DFT results

[transition-state theory on optB88-vdW//r²SCAN+rVV10 (no better than guessing on published processes)] bare Ru(0001) versus amorphous Si3N4 with 4.3 NH2 and 4.3 NH per nm², initial uptake of bis(2,4-dimethylpentadienyl)ruthenium after the inhibitor acetic acid (100 Pa; a full layer wherever it stays), precursor at 10 Pa (remark: r2SCAN+rVV10 missed its lab check on sticking probabilities; first steps on ideal surfaces, not a film's selectivity; one patch of a glass that a learned potential made; the slab has a lower form; this approach missed its lab check on selectivity; uptake on Ru(0001) is rough; uptake on Si3N4 is rough): log10(R_Ru(0001)/R_Si₃N₄) for uptake at 150 °C = -16.8, log10(R_Ru(0001)/R_Si₃N₄) for uptake at 250 °C = -13.7, log10(R_Ru(0001)/R_Si₃N₄) for uptake at 350 °C = -11.6